{"formula": "TiRuGe", "sg": "Ima2", "case": "(110) surface, ending in Ti over RuGe", "xc": "r2SCAN", "E_vac − EF [eV]": 3.80}
{"formula": "(100) orthorhombic Sc3Ni2Si4 surface", "sg": "Pnma", "case": "a half-occupied layer of Sc termination above Sc", "xc": "r2SCAN", "E_vac − EF [eV]": 3.52}
{"formula": "KU2Se6", "sg": "Immm", "case": "(001) surface, ending in half a plane of K over 2 Se", "xc": "r²SCAN+rVV10", "E_vac − EF [eV]": 2.16}
{"formula": "(10-10) trigonal MgAl2Si2 surface", "sg": "P-3m1", "case": "a half-occupied layer of Mg termination above AlSi", "xc": "r2SCAN", "E_vac − EF [eV]": 3.69}
{"formula": "(101) tetragonal Y3ScAl4 surface", "sg": "P4/mmm", "case": "Al termination above Y and Al", "xc": "r2SCAN", "E_vac − EF [eV]": 3.48}
{"formula": "(10-11) rhombohedral Co2Ir3 surface", "sg": "R-3m", "case": "a half-occupied layer of Ir termination above Ir and Co", "xc": "r2SCAN", "E_vac − EF [eV]": 4.95}
{"formula": "(001) Cr4AlB6 MAB phase surface", "case": "a half-occupied layer of Cr termination above AlB6", "xc": "r2SCAN", "E_vac − EF [eV]": 4.57}
{"formula": "(001) orthorhombic EuPdIn2 surface", "sg": "Cmcm", "case": "In termination above EuPd", "xc": "r2SCAN", "E_vac − EF [eV]": 4.09}